Calculated properties

formula	symmetry	system	functional	remark	result
clean α-Al₂O₃(0001) slab	-	surface Al atom (bonded to 3 O, and to N of the adsorbate; 0.5 Å above the adsorbate-free surface's top heavy atom) beside the adsorbed product of the step SiMe2(NMe2)2 → SiMe2(NMe2)* + NMe2*, coverage 0.73 × 10¹⁴ cm⁻²	PBEsol ΔSCF on r2SCAN+rVV10 geometries	its lab check passed, but had no case like this; its calibration, in a metal, may not carry over; the product may have lower forms	Al 2p3/2 core-level binding energy (CLBE, from the surface's pre-adsorption vacuum level, aligned to one measured peak) 77.10 eV
BaAuSn3	I4mm	r2SCAN structure	LAK	-	average Fermi velocity 10.7 ×10⁵ m/s